Formula	System	Theory	Remark	Through-thickness electric field in the film (positive along P, negative against it) [MV/cm]
MFM capacitor at 0 V (ferroelectric: Pca21 Hf0.5Zr0.5O2 (111), both electrodes: Ir (111))	6 cation planes thick, ordered alloy, fcc Ir strained to fit the film, abrupt single-domain model, polarization counted from cubic fluorite, with 1/2 O removed and 1/2 N added for each outermost cation at its top interface, polarized away from the top interface	LDA on r²SCAN+rVV10 geometries	not checked against measurements	1.7
short-circuited W(110)/Hf0.5Zr0.5O2(001)/W(110) capacitor with a polar Pca2_1 film	8 cation planes thick, ordered alloy, bcc W strained to fit the film, abrupt single-domain model, polarization counted from cubic fluorite, with 1/2 O removed and 1/2 N added for each outermost cation at its top interface, polarized toward the top interface	LDA on r²SCAN+rVV10 geometries	not checked against measurements	-1.1
zero-bias junction of FE HfO2(001) (Pca2_1) with N-terminated HfN(111) on both sides	8 cation planes thick, rock-salt HfN strained to fit the film, abrupt single-domain model, polarization counted from cubic fluorite	PBEsol on r²SCAN+rVV10 geometries	not checked against measurements; the electrode is strained by up to 5.8%; an electrode reconstructed	1.8
zero-bias junction of FE HfO2(001) (Pca2_1) with W-terminated WN(0001) on both sides	8 cation planes thick, NiAs-type WN strained to fit the film, abrupt single-domain model, polarization counted from cubic fluorite	r²SCAN+rVV10	not checked against measurements; the electrode is strained by up to 6.7%	2.9